First-principles data

compound, symmetry, case, method, remark, result, expt.
CdSiN2, Pna21, -, r²SCAN, signs depend on the cell's orientation, second-harmonic generation coefficient d33 5.73 pm/V; second-harmonic generation coefficient d32 -4.52 pm/V; second-harmonic generation coefficient d31 0.35 pm/V, -
K4Be3O5, C2/c, holes, r2SCAN with spin–orbit coupling, "The holes are so heavy that they may hop rather than move in bands, which the calculation assumes", highest power factor normalised by the relaxation time at 300 K 5.6 ×10¹⁰ W/(m K² s); highest power factor normalised by the relaxation time at 600 K 7.0 ×10¹⁰ W/(m K² s); highest power factor normalised by the relaxation time at 900 K 8.1 ×10¹⁰ W/(m K² s), -
Bi2Sn3Te2S4, R-3m, -, HSE06 with spin–orbit coupling, -, intrinsic Seebeck coefficient along the a axis at 300 K -60 μV/K; intrinsic Seebeck coefficient along the a axis at 600 K -30 μV/K; intrinsic Seebeck coefficient along the a axis at 900 K -19 μV/K, -
CALYO, I4mm, -, r²SCAN, -, vibrational frequency with the highest IR intensity 366 cm-1; infrared intensity IIR of the strongest IR-active phonon 1556 km/mol; sum of IR intensities 5699 km/mol; highest polar LO phonon frequency 867 cm-1, -
BaNb2F12, P1, -, r²SCAN, -, vibrational frequency with the highest IR intensity 622 cm-1; infrared intensity IIR of the strongest IR-active phonon 546 km/mol; sum of IR intensities 4694 km/mol; highest polar LO phonon frequency 730 cm-1, -
luzonite Ga3AlAs4, -, 600 K, r²SCAN, -, ω at 50% κph accumulation 53 cm-1; ω at 90% κph accumulation 115 cm-1, -
tetradymite-type Bi2Te2Se, R-3m, -, HSE06 with spin–orbit coupling, -, a-axis electrical conductivity per relaxation time σ/τ of the undoped material at 300 K 0.032 ×10¹⁸ per Ω m s; a-axis electrical conductivity per relaxation time σ/τ of the undoped material at 600 K 0.94 ×10¹⁸ per Ω m s; a-axis electrical conductivity per relaxation time σ/τ of the undoped material at 900 K 3.5 ×10¹⁸ per Ω m s; relaxation-time-normalized electrical conductivity of the undoped crystal parallel to the c axis at 300 K 0.0052 ×10¹⁸ per Ω m s; relaxation-time-normalized electrical conductivity of the undoped crystal parallel to the c axis at 600 K 0.16 ×10¹⁸ per Ω m s; relaxation-time-normalized electrical conductivity of the undoped crystal parallel to the c axis at 900 K 0.64 ×10¹⁸ per Ω m s, -
Ba4PtGa3, Pmm2, -, PBEsol with spin–orbit coupling, -, phonon cutoff energy 25 meV, -
CrSn(SO4)2, C2/m, -, r2SCAN+U, has imaginary modes; without LO-TO splitting, highest Γ-point phonon frequency 1274 cm-1, -
Ba(OH)Br·2H2O, P4/nmm, -, r2SCAN+rVV10 and r2SCAN, -, vibrational frequency with the highest IR intensity 2766 cm-1; infrared intensity IIR of the strongest IR-active phonon 7857 km/mol; sum of IR intensities 12805 km/mol; highest polar LO phonon frequency 3839 cm-1, -
B2 ZrOs, -, -, PBEsol with spin–orbit coupling, -, ωp 4.9 eV; r.m.s. band velocity at the Fermi level 0.86 ×10⁶ m/s; electronic density of states N(EF) for both spin directions 0.21 per eV per atom; EPC constant λ 0.13; transport e-ph coupling strength (λtr) 0.12; phonon energy at 50% of the integrated transport EPC strength λtr 20 meV, -
CsYSe4, P4/nbm, 600 K, r2SCAN+rVV10, -, phonon frequency below which 50% of the heat is carried for a grain size of 100 nm 41 cm-1; phonon frequency below which 90% of the heat is carried for a grain size of 100 nm 102 cm-1, -
CaAu2GeSe4, I222, free holes, HSE06 with spin–orbit coupling, -, "S (600 K, doping 1e+18 cm⁻³) 523 μV/K; S (600 K, doping 1e+19 cm⁻³) 326 μV/K; S (600 K, doping 1e+20 cm⁻³) 143 μV/K; S (600 K, doping 1e+21 cm⁻³) 35 μV/K", -
LaZnPO, P4/nmm, free holes, HSE06 with spin–orbit coupling, -, "S (600 K, doping 1e+18 cm⁻³) 644 μV/K; S (600 K, doping 1e+19 cm⁻³) 446 μV/K; S (600 K, doping 1e+20 cm⁻³) 254 μV/K; S (600 K, doping 1e+21 cm⁻³) 82 μV/K", -
inverse spinel nickel aluminate, Imma, inner-shell 1s electrons of O atoms, HSE, -, EB measured from E_VBM 528.24 eV, -
InGa3O6, Cm, free holes, HSE06 with spin–orbit coupling, -, "S (600 K, doping 1e+18 cm⁻³) 759 μV/K; S (600 K, doping 1e+19 cm⁻³) 561 μV/K; S (600 K, doping 1e+20 cm⁻³) 362 μV/K; S (600 K, doping 1e+21 cm⁻³) 167 μV/K", -
Mg6Bi2PN, Fm-3m, free holes, HSE06 with spin–orbit coupling, -, "S (300 K, doping 1e+18 cm⁻³) 374 μV/K; S (300 K, doping 1e+19 cm⁻³) 189 μV/K; S (300 K, doping 1e+20 cm⁻³) 62 μV/K; S (300 K, doping 1e+21 cm⁻³) 38 μV/K", -
CuPt-ordered InGaAs2, R3m, -, r2SCAN with spin–orbit coupling, "The undoped crystal's own electrons and holes change the coefficient by 10 μV/K or more up to 10¹⁸ per cm³ at 300 K, up to 10¹⁹ at 600 K and up to 10¹⁹ at 900 K, and the second set's often at heavier doping and lower temperature too. Those values, of which some even have their sign reversed, hang on the gap, and on giving electrons and holes the same relaxation time. r2SCAN usually makes a gap too narrow. HSE06 gives these bands a gap of 0.38 eV", 300 K intrinsic carrier concentration 1.2e+17 cm^-3; 600 K intrinsic carrier concentration 1.1e+18 cm^-3; 900 K intrinsic carrier concentration 3.7e+18 cm^-3, -
δ-germanium disulfide, -, -, r2SCAN+rVV10, -, largest phonon frequency in the Brillouin zone 435 cm-1; mean phonon frequency 238 cm-1; θD (from mean phonon frequency) 457 K; largest phonon band gap 128 cm-1; energy of zero-point lattice vibrations 44.3 meV/atom; mass-specific isochoric heat capacity at 298 K 0.478 J/g·K, GeS2 (amorphous): Debye temperature 170 K (low-temperature limit)
SrCaAl2Si2N6, P1, -, r²SCAN, -, static relative permittivity 12, -
SrLa2Ta2N6, I4/mmm, conduction electrons, r2SCAN with spin–orbit coupling, "The undoped crystal's own electrons and holes change the coefficient by 10 μV/K or more up to 10¹⁹ per cm³ at 600 K and up to 10²⁰ at 900 K, and the second set's often at heavier doping and lower temperature too. Those values hang on the gap, and on giving electrons and holes the same relaxation time. r2SCAN usually makes a gap too narrow. HSE06 gives these bands a gap of 0.85 eV", "S (900 K, doping 1e+18 cm⁻³) -126 μV/K; S (900 K, doping 1e+19 cm⁻³) -181 μV/K; S (900 K, doping 1e+20 cm⁻³) -246 μV/K; S (900 K, doping 1e+21 cm⁻³) -88 μV/K", -
Ta2Nb3Mo2, R-3m, -, PBEsol with spin–orbit coupling, -, (1/ρ)(dρ/dT) at 300 K 0.37 % per K; specific electrical resistance at 77 K 2.2 μΩ-cm; 8 nm wire resistivity at 300 K along the best of three axes 23 μΩ-cm; current-weighted MFP at 300 K 5.3 nm; Drude momentum relaxation time at 300 K 7.8 fs; electron thermal conductivity ke at 300 K (WF law) 48 W/(m·K), -
ammonium beryllium phosphate, Pna21, -, r²SCAN, without LO-TO splitting, highest Γ-point phonon frequency 3416 cm-1, -
AgFeF5, C2/c, -, r2SCAN+U, -, largest phonon frequency in the Brillouin zone 622 cm-1; frequency of the uppermost LO branch as q → 0 622 cm-1; mean phonon frequency 258 cm-1; θD (from mean phonon frequency) 495 K; largest phonon band gap 0 cm-1; energy of zero-point lattice vibrations 47.9 meV/atom, -